Computed values

Within r2SCAN+rVV10 shifted to the HSE06 gap, Hg2ZnF8 (P-1, no. 2) is found to have a refractive index in the long-wavelength limit of 2.41, an electronic dielectric constant of 5.80, a 589 nm refractive index of 3.70, a long-wavelength Δn of 1.197, a refractive-index anisotropy at 589 nm of 2.240 and an E_onset (direct absorption, α = 1/μm) of 1.82 eV.
Within r2SCAN+rVV10 shifted to the HSE06 gap, LaZnAsSe (R-3m, no. 166) is found to have a refractive index in the long-wavelength limit of 3.06, an electronic dielectric constant of 9.38, a 589 nm refractive index of 3.53, a long-wavelength Δn of 0.245, a refractive-index anisotropy at 589 nm of 0.271 and an E_onset (direct absorption, α = 1/μm) of 1.67 eV.
C20H14O2S2 (C2/c, no. 15) was studied in r2SCAN+rVV10 shifted to the HSE06 gap, where its refractive index in the long-wavelength limit equals 1.97, its electronic dielectric constant equals 3.90, its 589 nm refractive index equals 2.13, its long-wavelength Δn equals 0.538, its refractive-index anisotropy at 589 nm equals 0.764 and its V-number equals 5.7.
Within r2SCAN+U shifted to the HSE06 gap, MgNi2F6 (P-31m, no. 162) is found to have a refractive index in the long-wavelength limit of 1.50, an electronic dielectric constant of 2.26, a 589 nm refractive index of 1.51, a long-wavelength Δn of 0.024, a refractive-index anisotropy at 589 nm of 0.025 and a V-number of 81.
GeTa2O6 (Cc, no. 9) was studied in r2SCAN shifted to the HSE06 gap, where its refractive index in the long-wavelength limit equals 2.24, its electronic dielectric constant equals 5.02, its 589 nm refractive index equals 2.33, its long-wavelength Δn equals 0.095, its refractive-index anisotropy at 589 nm equals 0.120 and its V-number equals 18.
Within r2SCAN+rVV10 shifted to the HSE06 gap, YMnInTe3 (P21/m) is found to have a refractive index in the long-wavelength limit of 3.00, an electronic dielectric constant of 9.01, a 589 nm refractive index of 3.73, a long-wavelength Δn of 0.053, a refractive-index anisotropy at 589 nm of 0.099 and an E_onset (direct absorption, α = 1/μm) of 1.85 eV.
KCu3S2 (C2/m, no. 12) was studied in r2SCAN shifted to the HSE06 gap, where its refractive index in the long-wavelength limit equals 2.62, its electronic dielectric constant equals 6.87, its 589 nm refractive index equals 2.99, its long-wavelength Δn equals 0.193, its refractive-index anisotropy at 589 nm equals 0.365 and its E_onset (direct absorption, α = 1/μm) equals 1.70 eV.
ScPSe3S (P-1, no. 2) was studied in r2SCAN+rVV10 shifted to the HSE06 gap, where its refractive index in the long-wavelength limit equals 2.60, its electronic dielectric constant equals 6.75, its 589 nm refractive index equals 2.87, its long-wavelength Δn equals 0.285, its refractive-index anisotropy at 589 nm equals 0.442 and its E_onset (direct absorption, α = 1/μm) equals 2.18 eV.
ZnCr2GeO6 (R3, no. 146) was studied in r2SCAN+U shifted to the HSE06 gap, where its refractive index in the long-wavelength limit equals 2.08, its electronic dielectric constant equals 4.33, its 589 nm refractive index equals 2.13, its long-wavelength Δn equals 0.007, its refractive-index anisotropy at 589 nm equals 0.004 and its V-number equals 32.
LiSrBi (Pnma) was studied in r2SCAN+rVV10 shifted to the HSE06 gap, where its refractive index in the long-wavelength limit equals 3.15, its electronic dielectric constant equals 9.94, its 589 nm refractive index equals 4.07, its long-wavelength Δn equals 0.055, its refractive-index anisotropy at 589 nm equals 0.291 and its E_onset (direct absorption, α = 1/μm) equals 1.50 eV.
Within r2SCAN+rVV10 shifted to the HSE06 gap, Cs2RbHoCl6 (P21/c) is found to have a refractive index in the long-wavelength limit of 1.63, an electronic dielectric constant of 2.64, a 589 nm refractive index of 1.65, a long-wavelength Δn of 0.004, a refractive-index anisotropy at 589 nm of 0.005 and a V-number of 46.
brownmillerite Ca2FeAlO5 was studied in r2SCAN+U shifted to the HSE06 gap, where its refractive index in the long-wavelength limit equals 1.90, its electronic dielectric constant equals 3.62, its 589 nm refractive index equals 1.95, its long-wavelength Δn equals 0.104, its refractive-index anisotropy at 589 nm equals 0.123 and its V-number equals 24. When it is measured, the refractive index is 2.01 (brownmillerite).
Within r2SCAN shifted to the HSE06 gap, SrTiO3 (P6_3/mmc, no. 194) is found to have a refractive index in the long-wavelength limit of 2.17, an electronic dielectric constant of 4.71, a 589 nm refractive index of 2.25, a long-wavelength Δn of 0.019, a refractive-index anisotropy at 589 nm of 0.020 and a V-number of 20. Experimentally, SrTiO3 (Pm-3m) has a refractive index of 2.3853 (at 640 nm) and an electronic permittivity of 6.2 (square of refractive index). Experimentally, SrTiO3 (phase not stated) has a size of the birefringence of 0.0024 (single crystal, fully 18O-substituted, approximate low-temperature maximum, under 1.40 kV/cm along [110], rotating analyzer).
NaTlBa2Br6 (R3, no. 146) was studied in r2SCAN+rVV10 shifted to the HSE06 gap, where its refractive index in the long-wavelength limit equals 1.79, its electronic dielectric constant equals 3.19, its 589 nm refractive index equals 1.83, its long-wavelength Δn equals 0.025, its refractive-index anisotropy at 589 nm equals 0.027 and its V-number equals 26.
Na4CeO4 (C2/m) was studied in r2SCAN shifted to the HSE06 gap, where its refractive index in the long-wavelength limit equals 1.77, its electronic dielectric constant equals 3.15, its 589 nm refractive index equals 1.83, its long-wavelength Δn equals 0.139, its refractive-index anisotropy at 589 nm equals 0.161 and its V-number equals 19.
Cs2KDyCl6 (Fm-3m, no. 225) was studied in r2SCAN+rVV10 shifted to the HSE06 gap (remark: 4f levels left out), where its refractive index in the long-wavelength limit equals 1.63, its electronic dielectric constant equals 2.67, its 589 nm refractive index equals 1.66, its V-number equals 45, its E_onset (direct absorption, α = 1/μm) equals 6.79 eV and its calculated E_onset − E_g equals 0.17 eV.
Within r2SCAN+rVV10 shifted to the HSE06 gap, KLiIBr (P3m1, no. 156) is found to have a refractive index in the long-wavelength limit of 1.69, an electronic dielectric constant of 2.85, a 589 nm refractive index of 1.72, a long-wavelength Δn of 0.016, a refractive-index anisotropy at 589 nm of 0.019 and a V-number of 31.
MnPtTeO6 (P-31c) was studied in r2SCAN+U shifted to the HSE06 gap, where its refractive index in the long-wavelength limit equals 2.24, its electronic dielectric constant equals 5.01, its 589 nm refractive index equals 2.34, its long-wavelength Δn equals 0.211, its refractive-index anisotropy at 589 nm equals 0.241 and its V-number equals 16.
Within r2SCAN+rVV10 shifted to the HSE06 gap, C12H24Si3 (Fdd2, no. 43) is found to have a refractive index in the long-wavelength limit of 1.61, an electronic dielectric constant of 2.60, a 589 nm refractive index of 1.64, a long-wavelength Δn of 0.048, a refractive-index anisotropy at 589 nm of 0.054 and a V-number of 37.
La(CN2)Cl (P2_1/m, no. 11) was studied in r2SCAN shifted to the HSE06 gap, where its refractive index in the long-wavelength limit equals 2.06, its electronic dielectric constant equals 4.24, its 589 nm refractive index equals 2.11, its long-wavelength Δn equals 0.427, its refractive-index anisotropy at 589 nm equals 0.472 and its V-number equals 29.
Within r2SCAN shifted to the HSE06 gap, CaWN3 (C2/m) is found to have a refractive index in the long-wavelength limit of 2.61, an electronic dielectric constant of 6.79, a 589 nm refractive index of 2.89, a long-wavelength Δn of 0.403, a refractive-index anisotropy at 589 nm of 0.766 and an E_onset (direct absorption, α = 1/μm) of 2.45 eV.
Within r2SCAN+U+rVV10 shifted to the HSE06 gap, monoclinic MnSO3·3H2O is found to have a refractive index in the long-wavelength limit of 1.63, an electronic dielectric constant of 2.65, a 589 nm refractive index of 1.64, a long-wavelength Δn of 0.039, a refractive-index anisotropy at 589 nm of 0.042 and a V-number of 57. Experimentally, MnSO3(H2O)3 (gravegliaite, Pnma) has a refractive index of 1.636 (single crystal, at 589 nm, greatest principal value).
Within r2SCAN+rVV10 shifted to the HSE06 gap, K4FeP2S8 (P-1, no. 2) is found to have a refractive index in the long-wavelength limit of 1.99, an electronic dielectric constant of 3.96, a 589 nm refractive index of 2.05, a long-wavelength Δn of 0.190, a refractive-index anisotropy at 589 nm of 0.222 and a V-number of 22.
CsH2PO3 (P2_1/c, no. 14) was studied in r2SCAN shifted to the HSE06 gap, where its refractive index in the long-wavelength limit equals 1.54, its electronic dielectric constant equals 2.37, its 589 nm refractive index equals 1.55, its long-wavelength Δn equals 0.040, its refractive-index anisotropy at 589 nm equals 0.041 and its V-number equals 68.